Simulation summary

PBEsol gives SrMgAu5 (I-4m2) a volume of 19.6 Å³ per atom.
r2SCAN gives Ca2Cu2AsSb (P-6m2) ((10-10) plane strained biaxially by +2.4%) a lattice constant c of 8.288 Å, a density of 4.983 g/cm³, a mean distance to the nearest neighbour of 2.702 Å, a shortest distance from Sb to its first shell of neighbours of 2.491 Å, a longest distance from Sb to its first shell of neighbours of 2.507 Å and a strain normal to the (10-10) plane of -1.174 %.
HSE06 gives Pt2CdGa (P4/mmm) an energy of formation of -0.65 eV per atom.
AM05+SOC predicts that Tl2ZnSiTe4 (I-42m) (remark: doubtful: it includes the strain energy of another functional's geometry) has an energy of formation of -0.22 eV per atom.
PBEsol gives Al4PAs2Sb (P-42m) (+1.2% uniaxial strain parallel to [110]) a computed smallest direct gap of 0.480 eV.
MACE-MPA-0 (machine-learned potential) gives Ta4W (R-3m) (-3% uniaxial strain along [11-20]) a volume of 17.6 Å³ per atom.
r2SCAN gives MgCdZnS3 (Cm) (remark: without LO-TO splitting) a top optical phonon of 351 cm⁻¹.
MS1 gives In5P3S3 (Pmm2) an energy of formation of -0.38 eV per atom.
PBEsol gives BaTiAs2O8 (P-3) an elastic constant C33 of 66.22 GPa, an elastic constant C44 of 32.32 GPa, a Poisson's ratio (Hill average) of 0.209, a longitudinal speed of sound in a polycrystal of 4.277 km/s, a transverse speed of sound in a polycrystal of 2.595 km/s and an elastic Debye temperature of 351.7 K.
HSE06 predicts that Na3IF2 (P-3m1) has a lowest optical phonon at the zone centre (negative if imaginary) of 63.82 cm⁻¹.
r2SCAN gives Sr3Ag2Mg2P4 (P-3m1) a lowest optical phonon at the zone centre (negative if imaginary) of 56.92 cm⁻¹.
HSE06 gives ScAuAg (I4mm) a volume of 18.5 Å³ per atom.
r2SCAN gives LaAl3 (R-3m) a density of states within about 0.4 eV of the Fermi level of 0.351 states/eV per atom.
r2SCAN gives Nb2Se5 (Fdd2) (remark: doubtful) a long-wavelength refractive index (mean over directions) of 2.700.
GFN1-xTB (tight binding) predicts that ZrW2S5Se (Cm) (under 6 GPa pressure) has a lowest optical phonon at the zone centre (negative if imaginary) of 67.33 cm⁻¹.
HSE06 predicts that LiZn2AlS4 (I-42m) has a computed band gap of 4.12 eV.
AK13 predicts that BeZnSi2P4 (I-4) has a mean electronic relative permittivity of 8.186 and a long-wavelength refractive index (mean over directions) of 2.861.
PBEsol predicts that wolframite-type InVO4 (P2/c) ((001) plane strained biaxially by -3%) has an energy relative to the unstrained cell of 17.95 meV/atom and a mean in-plane stress, positive in tension of -9.074 GPa.
HSE06 gives PtRh3 (Cmmm) a density of states within about 0.2 eV of the Fermi level of 0.912 states/eV per atom and a mean Fermi velocity of 6.172 10⁵ m/s.
r2SCAN+D3(BJ) predicts that W4Se5STe2 (P1) has a volume of 21.6 Å³ per atom.
LDA predicts that NbRuBi (F-43m) has a volume of 19.7 Å³ per atom.
PET-MAD-S 1.6 (machine-learned potential) gives IrCu8 (I4/mmm) (-0.75% uniaxial strain along [110]) a lowest optical phonon at the zone centre (negative if imaginary) of 119.0 cm⁻¹.
r2SCAN gives SnS2 (Fd-3m) (-2.4% uniaxial strain along [001]) a lowest optical phonon at the zone centre (negative if imaginary) of 61.76 cm⁻¹.
PET-OMat-S (machine-learned potential) gives Zn4TaNbN6 (C2) a volume of 12.8 Å³ per atom.
r2SCAN-L predicts that Ti3Nb (Cmcm) has a density of states within about 0.2 eV of the Fermi level of 1.203 states/eV per atom.
PBEsol+U gives Mg3VO4 (Cmmm) (remark: not the ground state) a volume of 9.6 Å³ per atom.
PBEsol+D4 predicts that AlAs (+2% biaxial strain parallel to (111), zero out-of-plane strain) has an energy relative to the unstrained cell of 9.922 meV/atom and a mean in-plane stress, positive in tension of 3.394 GPa.
HSE06 predicts that LaAg2Al2 (I4/mmm) (uniaxially strained by +3% along [110], zero transverse strain) has a density of states within about 0.2 eV of the Fermi level of 0.450 states/eV per atom, an energy relative to the unstrained cell of 6.714 meV/atom and a uniaxial stress, positive in tension of 3.136 GPa.
HSE06 gives HfIr2Si2 (I4/mmm) a lowest optical phonon at the zone centre (negative if imaginary) of 78.94 cm⁻¹.
PBEsol predicts that Ir5RhSi4 (C2/m) ((001) plane strained biaxially by +3.6%) has a density of states within about 0.2 eV of the Fermi level of 0.242 states/eV per atom, an energy relative to the unstrained cell of 54.33 meV/atom and a mean in-plane stress, positive in tension of 16.26 GPa.
PET-OMAD-S (machine-learned potential) predicts that InN ((10-10) plane strained biaxially by -4.5%) has an energy relative to the unstrained cell of 41.92 meV/atom and a mean in-plane stress, positive in tension of -9.750 GPa.
PBEsol gives CaHfGeO5 (C2/c) an energy of formation of -2.82 eV per atom.